Calculated properties

amorphous-phase SnO<sub>2</sub>, reaction Sn-O + H2 → Sn-H + H-O of one molecule with one Sn-O bond, at one typical bond; rev-vdW-DF2 on r2SCAN+rVV10 geometries (remark: the same calculation in r2SCAN+rVV10 missed its lab check on reaction energies; a learned potential made the glass; the search is unsure in glasses with a metal; reducing the cations instead may be far more favourable; many such bonds gave no path; the attacked bond doesn't fully break); ΔE<sub>rxn</sub> (vs. free molecule + empty glass, negative = favourable) 1.04 eV
gaseous MoO2F2, name: difluorodioxomolybdenum; binary-encounter-Bethe (BEB) theory on G0W0 levels//ωB97X-D3(BJ) (remark: not checked against measurements); peak total electron-impact ionisation cross-section 9.10 Å²; electron energy E<sub>max</sub> at peak ionization cross section 107 eV